First-principles data

| Compound | Symmetry | Method | Result |
|---|---|---|---|
| yttrium selenide Y<sub>3</sub>Se<sub>4</sub> | C2/m | r2SCAN+rVV10 | elastic constant (C46) -7.7 GPa |
| K<sub>3</sub>TeO<sub>3</sub>F<sub>3</sub> | R3 | r2SCAN meta-GGA | elastic constant (C11) 68.4 GPa; elastic constant (C12) 33.5 GPa; elastic constant (C13) 26.1 GPa; elastic constant (C33) 40.6 GPa; elastic constant (C44) 20.5 GPa; elastic constant (C14) -3.5 GPa |
| Ti3Cu4Ga2 | C2/m | r2SCAN meta-GGA | elastic constant (C46) -21.0 GPa |
| Zn2Fe2OTe3 | P-4m2 | r2SCAN meta-GGA | elastic constant (C11) 88.1 GPa; elastic constant (C12) 35.7 GPa; elastic constant (C13) 50.1 GPa; elastic constant (C33) 85.2 GPa; elastic constant (C44) 23.3 GPa; elastic constant (C66) 15.8 GPa |
| FeCo2 | Cmcm | r2SCAN meta-GGA | elastic constant (C44) 148 GPa; elastic constant (C55) 158 GPa; elastic constant (C66) 64.4 GPa |
| iridium aluminum silicide Ir<sub>2</sub>Al<sub>8</sub>Si | C2/m | r2SCAN meta-GGA | elastic constant (C44) 83.2 GPa; elastic constant (C55) 87.7 GPa; elastic constant (C66) 86.0 GPa; elastic constant (C15) 2.0 GPa; elastic constant (C25) -11.9 GPa; elastic constant (C35) 0.0 GPa |
| Magnéli phase V<sub>8</sub>O<sub>15</sub> | - | r2SCAN+U | elastic constant (C24) 4.1 GPa; elastic constant (C25) 5.4 GPa; elastic constant (C26) -13.3 GPa; elastic constant (C34) 18.4 GPa; elastic constant (C35) 5.3 GPa; elastic constant (C36) 8.5 GPa |
| TiSbS<sub>4</sub> | C2/m | r2SCAN+rVV10 | elastic constant (C44) 40.9 GPa; elastic constant (C55) 30.0 GPa; elastic constant (C66) 22.8 GPa; elastic constant (C15) -10.7 GPa; elastic constant (C25) -13.2 GPa; elastic constant (C35) -38.5 GPa |
| Tm-Ni-In compound TmNiIn | P-62m | r2SCAN meta-GGA | elastic constant (C11) 136 GPa; elastic constant (C12) 81.2 GPa; elastic constant (C13) 85.7 GPa; elastic constant (C33) 115 GPa; elastic constant (C44) 59.7 GPa |
| niobium phosphide Nb<sub>2</sub>P<sub>5</sub> | Pnma | r2SCAN meta-GGA | elastic constant (C44) 72.4 GPa; elastic constant (C55) 75.6 GPa; elastic constant (C66) 126 GPa |
| BaCaCdSb2 | Cmc21 | r2SCAN+rVV10 | elastic constant (C11) 88.2 GPa; elastic constant (C12) 35.5 GPa; elastic constant (C13) 19.0 GPa; elastic constant (C22) 70.0 GPa; elastic constant (C23) 16.1 GPa; elastic constant (C33) 62.9 GPa |
| Nb-Mn-Pt compound NbMnPt<sub>6</sub> | P4/mmm | r2SCAN meta-GGA | elastic constant (C11) 344 GPa; elastic constant (C12) 192 GPa; elastic constant (C13) 199 GPa; elastic constant (C33) 336 GPa; elastic constant (C44) 128 GPa; elastic constant (C66) 121 GPa |
| La-Rh-Pd-In compound La<sub>2</sub>RhPd<sub>3</sub>In<sub>2</sub> | P3m1 | r2SCAN meta-GGA | elastic constant (C11) 140 GPa; elastic constant (C12) 83.3 GPa; elastic constant (C13) 60.1 GPa; elastic constant (C33) 113 GPa; elastic constant (C44) 28.6 GPa; elastic constant (C14) 3.1 GPa |
| Y<sub>3</sub>CuGeSe<sub>7</sub> | P6<sub>3</sub> | r2SCAN meta-GGA | elastic constant (C11) 107 GPa; elastic constant (C12) 37.5 GPa; elastic constant (C13) 44.9 GPa; elastic constant (C33) 55.0 GPa; elastic constant (C44) 31.6 GPa |
| layered lithium iron dioxide | R-3m | r2SCAN+U | elastic constant (C11) 318 GPa; elastic constant (C12) 92.0 GPa; elastic constant (C13) 46.5 GPa; elastic constant (C33) 210 GPa; elastic constant (C44) 52.7 GPa; elastic constant (C14) -22.6 GPa |
| Sm<sub>2</sub>O<sub>3</sub> (samarium sesquioxide) | P-3m1 | r2SCAN meta-GGA | elastic constant (C11) 248 GPa; elastic constant (C12) 144 GPa; elastic constant (C13) 98.2 GPa; elastic constant (C33) 166 GPa; elastic constant (C44) 79.9 GPa; elastic constant (C14) 42.8 GPa |
| Ba2Cd3Bi4 | Cmce | r2SCAN+rVV10 | elastic constant (C44) 20.8 GPa; elastic constant (C66) 17.3 GPa |
| La-Co-Rh compound La<sub>8</sub>Co<sub>3</sub>Rh | Cm | r2SCAN meta-GGA | elastic constant (C46) 0.3 GPa |
| Bi<sub>3</sub>Te<sub>2</sub>S<sub>2</sub> | C2/m | r2SCAN+rVV10 | elastic constant (C11) 61.9 GPa; elastic constant (C12) 26.3 GPa; elastic constant (C13) 18.4 GPa; elastic constant (C22) 31.3 GPa; elastic constant (C23) 34.1 GPa; elastic constant (C33) 51.4 GPa |
| gadolinium aluminum germanide Gd<sub>2</sub>AlGe<sub>6</sub> | C2/m | r2SCAN meta-GGA | elastic constant (C44) 54.8 GPa; elastic constant (C55) 51.8 GPa; elastic constant (C66) 46.5 GPa; elastic constant (C15) 2.8 GPa; elastic constant (C25) -1.7 GPa; elastic constant (C35) 0.8 GPa |
| Cd<sub>5</sub>(AsO<sub>4</sub>)<sub>3</sub>Cl | P6<sub>3</sub>/m | r2SCAN meta-GGA | elastic constant (C11) 128 GPa; elastic constant (C12) 61.6 GPa; elastic constant (C13) 78.1 GPa; elastic constant (C33) 184 GPa; elastic constant (C44) 26.1 GPa |
| strontium yttrium scandium sulfide Sr<sub>3</sub>Y<sub>3</sub>ScS<sub>8</sub> | R-3m | r2SCAN meta-GGA | elastic constant (C11) 122 GPa; elastic constant (C12) 33.7 GPa; elastic constant (C13) 43.4 GPa; elastic constant (C33) 107 GPa; elastic constant (C44) 50.9 GPa; elastic constant (C14) -17.1 GPa |
| In<sub>4</sub>(P<sub>2</sub>S<sub>6</sub>)<sub>3</sub> | P2<sub>1</sub>/c | r2SCAN+rVV10 | elastic constant (C44) 30.0 GPa; elastic constant (C55) 13.3 GPa; elastic constant (C66) 10.5 GPa; elastic constant (C15) 2.0 GPa; elastic constant (C25) -7.4 GPa; elastic constant (C35) -16.9 GPa |
| Ba<sub>2</sub>P<sub>7</sub>Br | P2<sub>1</sub>/m | r2SCAN+rVV10 | elastic constant (C46) -3.5 GPa |